{"compound": "a free-standing (001) film of 6 cation layers cut from monoclinic (P21/c) ZrO2", "system": "2×1 cell, bare, doped with 1 Al for Zr and 1 F for O per 54 Å² cell, dopants in the outermost cation layer", "method": "LDA on r²SCAN+rVV10 geometries", "remark": "the same calculation in r2SCAN+rVV10 missed its lab check", "dopant site energy relative to the mid-film position (negative = more stable) [eV per Al]": -1.511}
{"compound": "M-phase (P21/c) HfO₂ (1̄11) film with 6 layers of metal ions and vacuum on both sides", "system": "2 H₂O per face per 44 Å² cell, with 2 Al substituting Hf and 1 O vacancy in the same cell, dopants in the first cation layer", "method": "r²SCAN on r²SCAN+rVV10 geometries", "remark": "the same calculation in r2SCAN+rVV10 missed its lab check; includes a lasting rearrangement of the host", "dopant site energy relative to the mid-film position (negative = more stable) [eV per Al]": -1.113}
{"compound": "unsupported 6-cation-layer slab model of the rutile (P42/mnm) TiO₂ (110) surface", "system": "bare 2×1 supercell of 38 Å² with 1 Al substituting for Ti and 1 interstitial H, dopants in cation layer 2 from the surface", "method": "one-shot HSE06 on r²SCAN+rVV10 orbitals and geometries", "remark": "the same calculation in r2SCAN+rVV10 missed its lab check", "dopant site energy relative to the mid-film position (negative = more stable) [eV per Al]": -0.181}